Computed values

MACE-MPA-0 (machine-learned potential) gives the neutral V_P defect (site 5 of 7) in Al5GaInP7 (space group R3m) (42-atom supercell, elemental reference states) a defect formation energy of 3.28 eV.